When a neutral hydrogen interstitial in LiCa₄B₃N₆ (space group Im-3m, cubic) (28-atom host supercell) is calculated with r2SCAN meta-GGA, the largest displacement of a host atom is 0.327 Å.
We ran PBEsol+D4 on UBiTe(100) surface (space group P4/nmm, tetragonal) (film 4.3 angstroms in thickness) (remark: doubtful: it includes the strain energy of another functional's geometry) and found that its surface formation energy is 0.95 J/m^2.
When a neutral vacancy on the antimony sublattice (8-fold site) in CuZr₂Sb₃ (space group P-4m2, tetragonal) (24-atom host supercell) is calculated with rSCAN, the DOS near E_F (about ±0.4 eV) is 0.568 states/eV per atom.
When zinc-site cadmium in Mg₅Zn (space group Pmmm, orthorhombic) (1 out of 12) is calculated with r2SCAN meta-GGA, the DOS near E_F (about ±0.4 eV) is 0.365 states/eV per atom.
We ran DFT-LDA on Sc6Sn2O (space group P-3m1) and found that its DOS near E_F (about ±0.2 eV) is 1.223 states/eV per atom.
When Ni₆Co₈AlRu (space group I4/mmm, tetragonal) is calculated with GGA-PBEsol, the formation energy referenced to the P4/mmm phases of Ni₃Co₄Al and Ni₃Co₄Ru is -9.450 meV atom⁻¹.
When a neutral vacancy on the copper sublattice in Ru₂CuO₆ (space group P4₂/mnm, tetragonal) (36-atom host supercell) is calculated with r2SCAN meta-GGA, the DOS near E_F (about ±0.4 eV) is 0.543 states/eV per atom.
Measurements on CdS0.8Te0.2 (alloy, wurtzite, P63mc) find an optical gap of 2.0 eV (film, direct allowed transition, optical transmission). We ran HSE06 hybrid DFT on Cd₅S₄Te(100) surface (space group I-4m2, tetragonal) (film 4.2 angstroms in thickness) and found that its calculated lowest direct bandgap is 2.285 eV.
We ran Stillinger-Weber (force field) on Zn₃STeSe (space group Cc, monoclinic) and found that its volume per atom is 23.7 A^3/atom.
When iridium-site nickel (site 1 of 2) in Y₂Ir₄RhB₄ (space group Fmmm, orthorhombic) (1 out of 12) is calculated with r2SCAN meta-GGA, the cell parameter a is 5.436 Å, the lattice parameter b is 9.715 Å, the cell length c is 11.34 Å, the doped-site bond distance d_avg, averaged over the 4 nearest neighbours is 2.181 Å and the relative change in volume per atom is -0.703 %.
We ran r2SCAN+D3(BJ) on a 2D sheet of SbTeCl (space group P3m1, trigonal) (3 ML) and found that its average nearest-neighbour interatomic distance is 2.908 Å, its vertical distance between the top and bottom atoms is 16.03 Å and its average interlayer spacing is 6.360 Å.
When Hf₂Ta₂C₃N (space group Pmmm, orthorhombic) is calculated with vdW-DF-cx, the DOS near E_F (about ±0.4 eV) is 0.227 states/eV per atom.
We ran HSE06 hybrid DFT on a neutral vacancy on the magnesium sublattice in MgPb₂S₂Se (space group I4/mmm, tetragonal) (30-atom host supercell) and found that its calculated largest spacing between adjacent energy levels near the Fermi level is 1.201 eV and its calculated occupied-unoccupied gap is 0.000 eV.
When a neutral Ir-on-Si antisite in Ca2Ir3Si (space group R-3m) (24-atom cell, from the pure elements) is calculated with GGA-PBEsol, the formation enthalpy is 1.34 eV.
When Mg₂HgSe₃(010) surface (space group Cc, monoclinic) (film 6.4 angstroms in thickness) is calculated with r2SCAN meta-GGA, the ionization potential (IP) is 6.17 eV.
We ran HSE06 hybrid DFT on a neutral hydrogen interstitial in Cs₂PbCl₂At₂ (space group I4/mmm, tetragonal) (35-atom host supercell) (remark: doubtful: differences from other cells or methods may come from unequal k-meshes, smearings or other settings) and found that its largest local spin magnetic moment μ_spin is 0.348 Bohr magnetons.
When germanium-site zinc in Ca₃Ru₄Ge₄ (space group I-43m, cubic) (1 out of 12) is calculated with r2SCAN+SOC (remark: doubtful: it includes the strain energy of another functional's geometry), the substitution energy is 1.62 eV.
We ran r2SCAN meta-GGA on V5InBC (space group Imm2) and found that its D_calc is 6.565 g/cm3, its average nearest-neighbour interatomic distance is 2.202 Å, its cell parameter a is 3.177 Å, its lattice parameter b is 5.574 Å, its cell length c is 11.21 Å and its average distance between C and its 7 nearest neighbours is 2.130 Å.
We ran GGA-PBEsol on selenium-site phosphorus (next to 2 Mg and 2 Zn) in Mg₃Zn₃S₄Se₂ (space group Cm, monoclinic) (1 out of 6) and found that its total spin magnetic moment of the cell is 1 Bohr magnetons and its largest local spin magnetic moment μ_spin is 0.356 Bohr magnetons.
We ran HSE06 hybrid DFT on a neutral vacancy on the rhodium sublattice in La₂Rh₃Ge (space group R-3m, rhombohedral) (24-atom supercell, elemental reference states) (remark: doubtful: it includes the strain energy of another functional's geometry) and found that its formation enthalpy is 2.30 eV.
When the (10-10) surface of PtAg5 (space group P-62m) (17.0 Å film) is calculated with DFT-LDA, the DOS near E_F (about ±0.2 eV) is 0.297 states/eV per atom.
We ran HSE06 hybrid DFT on tin-site cadmium (next to 6 In and 6 Sn) in In₇Sn₅ (space group Pmm2, orthorhombic) (1 out of 15) and found that its substitution energy is -0.13 eV.
When a neutral B interstitial in CaYIr4 (space group F-43m) (24-atom cell) is calculated with AM05, the DOS near E_F (about ±0.4 eV) is 0.707 states/eV per atom.
We ran r2SCAN+D3(BJ) on Sn₂PtS₄Se₂ (space group Cm, monoclinic) and found that its volume per atom is 22.6 A^3/atom.
We ran MACE-MPA-0 (machine-learned potential) on Sc₂HfIn₃(110) surface (space group P4/mmm, tetragonal) (film 8.9 angstroms in thickness) and found that its surface formation energy is 1.07 J/m^2.
We ran r2SCAN meta-GGA on the (110) surface of CaGaI3 (space group C2/m) (6.5 Å film) and found that its electron affinity is 2.80 eV.
We ran r2SCAN meta-GGA on GaAl₂N₂P (space group P3m1, trigonal) and found that its DOS near E_F (about ±0.4 eV) is 0.038 states/eV per atom.
We ran r2SCAN meta-GGA on Y₂Rh₂In (space group Immm, orthorhombic) and found that its E_form is -0.86 eV per atom.
When the (11-20) surface of Co2PtNiCu4 (space group P3m1) (3.8 Å film) is calculated with HISS, the magnetic moment is 0.68 μ_B/atom.
When N substituting for F in Sr5Pb3F (space group Fmmm) (1 in 4) is calculated with HSE06 hybrid DFT, the DOS near E_F (about ±0.4 eV) is 0.521 states/eV per atom.
When neutral antisite rhodium on the silicon sublattice in Ti₂Rh₅Si (space group Pbam, orthorhombic) (32-atom host supercell) is calculated with GGA-PBEsol, the DOS near E_F (about ±0.4 eV) is 0.550 states/eV per atom.
We ran AM05 on platinum-site palladium in PtNi₃GeSi₃ (space group R3, rhombohedral) (1 out of 4) (remark: doubtful: it includes the strain energy of another functional's geometry) and found that its substitution energy is 0.01 eV.